An N atom (bonded to 2 C, and to Hf of the surface) of intact adsorbed pyridine on amorphous HfO₂ surface at a coverage of 6.7 OH per nm² (coverage 0.84 per nm²) was studied in PBEsol ΔSCF on r2SCAN+rVV10 geometries (remark: not checked against measurements; one small patch, and a learned potential made the glass), where its core-level N 1s binding-energy shift (relative to N bonded to 2 C in gaseous pyridine) equals -0.41 eV.
Within PBEsol ΔSCF on r2SCAN geometries, Zn_Al-Hᵢ in wurtzite aluminum nitride (charge 0, atom: N with 1 H at 1.02 Å and 3 Al at 1.89 Å, 1.0 Å from the defect) (remark: such values missed their lab check) is found to have a N 1s core-electron binding energy shift (ΔCEBE) relative to the pristine lattice of 0.94 eV.
Within r2SCAN ΔSCF on HSE06 geometries, an N atom (bonded to 1 H at 1.00 Å and 3 Ga at 1.95 to 1.96 Å; bonded to the added H; 1.2 Å into the GaN from the interface at the N face (000-1) of GaN) at interstitial H (charge +1; 0.2 Å into the GaN from the interface at the N face (000-1) of GaN) in a stack of fully strained Al₀.₂₅Ga₀.₇₅N epilayer on GaN(0001) (remark: atoms' shifts narrowly missed their lab check; one small model of the interface; the alloy is an ordered stand-in) is found to have a N 1s XPS peak shift towards higher binding energy from the mean peak position inside defect-free GaN of 1.21 eV.
An N atom (in C16H41HfN4; bonded to 2 C and Hf; N-C 1.45 to 1.46 Å, N-Hf 2.03 Å; one of 2 alike) of reacted Hf(NEt2)4 (turned into C16H41HfN4 (with H from the slab, on O)) on α-cristobalite SiO2(101) with 4.9 single silanols per nm² (coverage 0.61 per nm²) was studied in r2SCAN ΔSCF on r2SCAN+rVV10 geometries (remark: not checked against measurements; other products may be lower), where its core-level N 1s binding-energy shift (relative to N bonded to 2 C and Hf in gaseous Hf(NEt2)4) equals -0.13 eV, its initial-state part of the N 1s shift (relative to N bonded to 2 C and Hf in gaseous Hf(NEt2)4) equals 0.42 eV and its final-state (screening) part of the N 1s shift (relative to N bonded to 2 C and Hf in gaseous Hf(NEt2)4) equals -0.55 eV.
An N atom (in C2H6N; bonded to 2 C, and to Si of the surface) of reacted Ta(NMe2)5 (split into C8H24N4Ta (on Co and Si) and C2H6N (on Si)) on Si-terminated bare CoSi₂(111) surface (outermost trilayer Si-Co-Si) (coverage 0.91 per nm²) was studied in r2SCAN ΔSCF on r2SCAN+rVV10 geometries (remark: not checked against measurements; other products may be lower), where its N 1s binding energy shift relative to the average over inequivalent N atoms bonded to 2 C and Ta in gas-phase Ta(NMe2)5, with the work function of the adsorbate-free surface added equals 0.44 eV, its initial-state part of the N 1s shift (relative to N bonded to 2 C and Ta in gaseous Ta(NMe2)5, the mean over its unlike such atoms, after adding the adsorbate-free surface's work function) equals 2.31 eV and its final-state (screening) part of the N 1s shift (relative to N bonded to 2 C and Ta in gaseous Ta(NMe2)5, the mean over its unlike such atoms, after adding the adsorbate-free surface's work function) equals -1.87 eV.
An N atom (bonded to 2 C and Ta, and to Ir of the surface; one of 3 alike) of intact adsorbed Ta(NMe2)5 on bare Ir(111) (coverage 0.98 per nm²) was studied in PBEsol ΔSCF on r2SCAN+rVV10 geometries (remark: not checked against measurements; partly dissociated, with a bond stretched by over 18%), where its core-level N 1s binding-energy shift (relative to N bonded to 2 C and Ta in gaseous Ta(NMe2)5, 1.45, 1.45 and 2.04 Å from its heavy neighbours, after adding the adsorbate-free surface's work function) equals 1.36 eV.
Within HSE06 ΔSCF on r2SCAN geometries, C on Si's site in β-Si3N4 (P63/m) (charge 0, atom: N with 3 Si at 1.72 to 1.73 Å, 3.2 Å from the defect) (remark: such values missed their lab check) is found to have a N 1s binding energy shift with respect to the corresponding site in the pristine bulk of -0.13 eV and a N 1s core-level binding energy shift relative to the average over N sites in the perfect crystal of -0.03 eV.
Within HSE06 ΔSCF on r2SCAN geometries, the point defect Oᵢ in wurtzite gallium nitride (charge 0, atom: N with 1 O at 1.46 Å and 3 Ga at 1.89 to 2.11 Å, 1.5 Å from the defect) (remark: such values missed their lab check) is found to have a N 1s core-electron binding energy shift (ΔCEBE) relative to the pristine lattice of 0.93 eV.
Within PBEsol ΔSCF on r2SCAN+rVV10 geometries, an N atom (bonded to 2 C and Si; one of 3 alike) of intact adsorbed SiH(NMe2)3 on Ru(0001) slab with an ordered (2×2) overlayer of O adatoms in threefold hcp positions (¼ monolayer) (coverage 0.99 per nm²) (remark: not checked against measurements; at best metastable, as a reacted form is lower) is found to have a shift in nitrogen 1s binding energy from that of nitrogen bonded to 2 C and Si in tris(dimethylamino)silane vapour, on adding the work function of the surface without the adsorbate of 0.46 eV.
An N atom (in C3H8N; bonded to 2 C, and to Ti of the surface) of the adsorbed product of the step Hf(NEtMe)4 → Hf(NEtMe)3* + NEtMe* on pristine TiN(100) (coverage 0.86 per nm²) was studied in PBEsol ΔSCF on r2SCAN+rVV10 geometries (remark: not checked against measurements; the product may have lower forms; the hole is probably overscreened in this small cell), where its core-level N 1s binding-energy shift (relative to N bonded to 2 C and Hf in gaseous Hf(NEtMe)4, after adding the adsorbate-free surface's work function) equals -2.00 eV.
Within r2SCAN ΔSCF on HSE06 geometries, an N atom (bonded to 3 Si at 1.70 to 1.72 Å; 2.6 Å from the defect's centre; 2.1 Å into the amorphous Si3N4 from the interface) at interstitial H (charge -1; 1.1 Å into the amorphous Si3N4 from the interface) in a stack of Si₃N₄ layer on the (001) surface of silicon (remark: atoms' shifts narrowly missed their lab check; one small model of the interface) is found to have a ΔEB(N 1s) relative to the same atom in the defect-free system of -0.45 eV.
V_B-Hᵢ in cubic boron nitride (F4̄3m, cubic) (charge -2, atom: N with 1 H at 1.05 Å and 3 B at 1.54 Å, 1.1 Å from the defect) was studied in PBEsol ΔSCF on r2SCAN geometries (remark: such values missed their lab check), where its N 1s core-electron binding energy shift (ΔCEBE) relative to the pristine lattice equals -1.36 eV.